Simulation summary

| Compound | Symmetry | Case | Functional | Remark | Result |
|---|---|---|---|---|---|
| HoFe3Au2 | P6/mmm, no. 191 | on the lattice of HoFe3Cu2 | PBEsol+SOC | - | density of states N(E) averaged over approximately EF ± 0.2 eV 1.672 states/eV per atom; largest on-site spin moment 3.433 μB; maximum absolute site-resolved orbital moment m_orb 4.155 μB |
| TaZr2TiN2 | Amm2, no. 38 | - | SCAN | - | density of states N(E) averaged over approximately EF ± 0.2 eV 0.425 states/eV per atom |
| PtAl4Sn | P4/mmm, no. 123 | - | r2SCAN meta-GGA | - | density of states N(E) averaged over approximately EF ± 0.2 eV 0.221 states/eV per atom |
| Rh3Co2 | R-3m, no. 166 | - | optB86b-vdW | - | density of states N(E) averaged over approximately EF ± 0.2 eV 1.412 states/eV per atom; near-EF spin polarization -13.86 %; largest on-site spin moment 1.710 μB |
| In3GaP4 | R-3m, no. 166 | - | DFT (PBEsol) | doubtful | density of states N(E) averaged over approximately EF ± 0.2 eV 0.478 states/eV per atom |
| SrCaIrPtSn4 | Amm2, no. 38 | -0.5% biaxial strain in the (001) plane | HSE06 hybrid DFT | - | density of states N(E) averaged over approximately EF ± 0.2 eV 0.299 states/eV per atom; strain energy 0.693 meV/atom; average in-plane normal stress (+ tensile, − compressive) -0.998 GPa |
| VCo | Pm-3m, no. 221 | -1.5% uniaxial strain along [111] | HSE03 | - | density of states N(E) averaged over approximately EF ± 0.2 eV 0.296 states/eV per atom; near-EF spin polarization 55.42 %; largest on-site spin moment 1.791 μB |
| Ta5AgIn4 | P4/mmm, no. 123 | - | DFT-LDA | - | density of states N(E) averaged over approximately EF ± 0.2 eV 0.587 states/eV per atom |
| cubic CaRuO3 | Pm-3m, no. 221 | - | HSE06 hybrid DFT | - | density of states N(E) averaged over approximately EF ± 0.2 eV 0.153 states/eV per atom; near-EF spin polarization -99.88 %; largest on-site spin moment 1.247 μB |
| TiIn | P4/mmm, no. 123 | - | SCAN | - | density of states N(E) averaged over approximately EF ± 0.2 eV 1.125 states/eV per atom; mean carrier speed at the Fermi energy 2.899 10⁵ m/s |
| Sr2IrRhZn4 | Amm2 | +2.25% shear strain between [001] and [100] | r²SCAN+SOC | - | density of states N(E) averaged over approximately EF ± 0.2 eV 0.498 states/eV per atom |
| Pt3Al | Pm-3m | +1% biaxial strain in the (111) plane | LAK | - | density of states N(E) averaged over approximately EF ± 0.2 eV 0.694 states/eV per atom; mean carrier speed at the Fermi energy 3.873 10⁵ m/s; strain energy 3.237 meV/atom; average in-plane normal stress (+ tensile, − compressive) 3.371 GPa |